Calculated properties

1. WMoRuB2 in Cmmm: PBEsol density of states within about 0.2 eV of the Fermi energy 0.731 states/eV per atom
2. CaPd2As2 in I4/mmm: PBEsol density of states within about 0.2 eV of the Fermi energy 0.369 states/eV per atom
3. Ga4O in P-43m: LDA density of states within about 0.2 eV of the Fermi energy 0.544 states/eV per atom
4. FeNiB in Fmmm, biaxially strained by -2% in the (010) plane: LDA density of states within about 0.2 eV of the Fermi energy 0.782 states/eV per atom, spin polarization around the Fermi energy -19.99 %, largest atomic spin magnetic moment 1.887 μ_B
5. Nb: PBE density of states within about 0.2 eV of the Fermi energy 1.565 states/eV per atom, average electron speed at the Fermi level 5.441 10⁵ m/s
6. ZrNi2Sb in P63/mmc: WC density of states within about 0.2 eV of the Fermi energy 0.745 states/eV per atom
7. ordered TiVSi1.5Ge0.5 in Pmm2, uniaxial strain ∥ [001]: +1.5%: PBEsol density of states within about 0.2 eV of the Fermi energy 0.660 states/eV per atom, energy difference ΔE with respect to the unstrained lattice 1.613 meV/atom, tension-positive uniaxial stress 2.336 GPa
8. WReSTe3 in P3m1: rev-vdW-DF2 density of states within about 0.2 eV of the Fermi energy 0.579 states/eV per atom